Calculated properties

Crystal, Case, Method, Remark, Result
low-density a-InGaZnO4 (ρ = 5.53 g/cm³), "Zn atom (bonded to 4 O at 1.89 to 2.08 Å), no defects, quench #7", r²SCAN, such values missed their lab check; a learned potential made the glass, ⁶⁷Zn quadrupolar coupling constant C_Q 21.6 MHz; η (EFG) 0.51
the reaction Cu(acac)* + O* → Cu* + CH3C(O)2CHC(CH3)O* on Cu(111), acac: acetylacetonate, harmonic transition-state theory on RPBE//rev-vdW-DF2, "the saddle is only one stage's, and another may be higher; DFT didn't follow the whole path", "log10 of the site-normalized forward rate constant in s⁻¹ at unit coverages, 200 °C -8.9; log10 of the site-normalized forward rate constant in s⁻¹ at unit coverages, 300 °C -5.5; log10 of the site-normalized forward rate constant in s⁻¹ at unit coverages, 400 °C -3.0; log10 of the backward rate constant in site⁻¹ s⁻¹ at 300 °C and unit coverages 9.9"